Calculated properties

According to r²SCAN+rVV10, K2Cd(SeCN)4·2H2O (#15) has an electrons per atom (filled shells, K 3p) of 6.0, a band centre from the valence band top (filled shells, K 3p) of -11.99 eV, an electrons per atom (filled shells, Cd 4d) of 10, a band centre from the valence band top (filled shells, Cd 4d) of -7.70 eV, an electrons per atom (filled shells, C 2p) of 2.2 and a band centre from the valence band top (filled shells, C 2p) of -3.82 eV. At the DFT (r2SCAN) level, Ca2MgNi2 (#15) shows an electrons per atom (filled shells, Ni 3d) of 9.1 and a band centre from the Fermi level (filled shells, Ni 3d) of -1.48 eV. According to r²SCAN+rVV10, AgOsOCl4 (P-1) has an electrons per atom (filled shells, Ag 4d) of 9.8, a band centre from the Fermi level (filled shells, Ag 4d) of -2.57 eV, an electrons per atom (filled shells, Os 5d) of 5.8, a band centre from the Fermi level (filled shells, Os 5d) of -3.88 eV, an electrons per atom (filled shells, O 2p) of 4.7 and a band centre from the Fermi level (filled shells, O 2p) of -5.83 eV. At the DFT (r2SCAN) level, DyPt8P2 (#12) shows an electrons per atom (filled shells, Dy 5d) of 2.0, a band centre from the Fermi level (filled shells, Dy 5d) of -3.55 eV, an electrons per atom (filled shells, Pt 5d) of 8.9, a band centre from the Fermi level (filled shells, Pt 5d) of -3.64 eV, an electrons per atom (filled shells, P 3p) of 3.4 and a band centre from the Fermi level (filled shells, P 3p) of -6.34 eV. According to r²SCAN+U, CoAlIrO6 (#163) has an electrons per atom (filled shells, Co 3d) of 7.0, a band centre from the Fermi level (filled shells, Co 3d) of -3.22 eV, an electrons per atom (filled shells, Al 3p) of 0.6, a band centre from the Fermi level (filled shells, Al 3p) of -5.03 eV, an electrons per atom (filled shells, Ir 5d) of 6.0 and a band centre from the Fermi level (filled shells, Ir 5d) of -5.21 eV. At the r²SCAN+rVV10 level, CsCe2CuTe4 (#63) shows an electrons per atom (filled shells, Cs 5p) of 6.0, a band centre from the valence band top (filled shells, Cs 5p) of -8.63 eV, an electrons per atom (filled shells, Ce 5d) of 1.8, an electrons per atom (filled shells, Ce 4f) of 1.3, a band centre from the valence band top (filled shells, Ce 4f) of -0.13 eV and an electrons per atom (filled shells, Cu 3d) of 9.8. At the DFT (r2SCAN) level, Na3Pr(BO3)2 (#14) shows an electrons per atom (filled shells, Pr 5d) of 1.2, a band centre from the valence band top (filled shells, Pr 5d) of -2.75 eV, an electrons per atom (filled shells, B 2p) of 1.1, a band centre from the valence band top (filled shells, B 2p) of -3.91 eV, an electrons per atom (filled shells, O 2p) of 5.0 and a band centre from the valence band top (filled shells, O 2p) of -2.22 eV. According to r²SCAN+rVV10, TlTaH2Cl8 (#2) has an electrons per atom (filled shells, Cl 3p) of 5.3 and a band centre from the valence band top (filled shells, Cl 3p) of -1.77 eV. At the DFT (r2SCAN) level, Na4ScU3N8 (#166) shows an electrons per atom (filled shells, Sc 3d) of 1.3, a band centre from the valence band top (filled shells, Sc 3d) of -2.93 eV, an electrons per atom (filled shells, U 6d) of 1.9, a band centre from the valence band top (filled shells, U 6d) of -3.80 eV, an electrons per atom (filled shells, U 5f) of 2.6 and a band centre from the valence band top (filled shells, U 5f) of -2.25 eV. At the r²SCAN+U+rVV10 level, K2AgMnCl5 (#36) shows an electrons per atom (filled shells, K 3p) of 6.0, a band centre from the valence band top (filled shells, K 3p) of -11.77 eV, an electrons per atom (filled shells, Ag 4d) of 9.9, a band centre from the valence band top (filled shells, Ag 4d) of -1.63 eV, an electrons per atom (filled shells, Mn 3d) of 5.2 and a band centre from the valence band top (filled shells, Mn 3d) of -2.93 eV. According to r²SCAN+rVV10, AcTeF (P-6m2) has an electrons per atom (filled shells, Ac 6d) of 1.5, a band centre from the valence band top (filled shells, Ac 6d) of -3.49 eV, an electrons per atom (filled shells, Ac 5f) of 0.4, a band centre from the valence band top (filled shells, Ac 5f) of -3.34 eV, an electrons per atom (filled shells, Te 5s) of 1.6 and a band centre from the valence band top (filled shells, Te 5s) of -9.90 eV. According to DFT (r2SCAN), Ca2Ni7 (#166) has an electrons per atom (filled shells, Ni 3d) of 8.9 and a band centre from the Fermi level (filled shells, Ni 3d) of -1.87 eV.